Q: What does PBE give for TiRuO4 (Cmmm) (under biaxial strain of -3% in the (100) plane)?
A: The density of states within about 0.2 eV of the Fermi level is 0.505 states/eV per atom, the spin polarisation near the Fermi level is -32.17 %, the largest spin moment on one atom is 0.630 μB, the energy relative to the unstrained cell is 37.67 meV/atom and the mean in-plane stress, positive in tension is -20.00 GPa.

Q: What does LDA give for Cd3SiO (Pm-3m) (remark: doubtful)?
A: The density of states within about 0.2 eV of the Fermi level is 0.432 states/eV per atom.

Q: What does LDA give for Mg2AuAg (Fm-3m)?
A: The density of states within about 0.2 eV of the Fermi level is 0.260 states/eV per atom and the mean Fermi velocity is 12.89 10⁵ m/s.

Q: What does PBE+D3(BJ) give for TaNbS4 (P-6m2)?
A: The density of states within about 0.2 eV of the Fermi level is 0.809 states/eV per atom.

Task: estimate the WC result for SnCu (P4/mmm).
Answer: density of states within about 0.2 eV of the Fermi level 0.397 states/eV per atom and mean Fermi velocity 11.94 10⁵ m/s

Q: What does RPBE give for 2H-Ag?
A: The density of states within about 0.2 eV of the Fermi level is 0.287 states/eV per atom and the mean Fermi velocity is 13.58 10⁵ m/s.

Experimentally, CrAs (MnP type, Pnma) has an ordered moment of 1.67 μB (for Cr, double helix).
Task: estimate the PBEsol result for CrAs (P63/mmc).
Answer: density of states within about 0.2 eV of the Fermi level 0.616 states/eV per atom, mean Fermi velocity 4.082 10⁵ m/s, spin polarisation near the Fermi level 25.81 % and largest spin moment on one atom 2.445 μB

Task: estimate the PBE result for BaPd2P2 (P4/mmm) (under 0.5 GPa).
Answer: density of states within about 0.2 eV of the Fermi level 0.279 states/eV per atom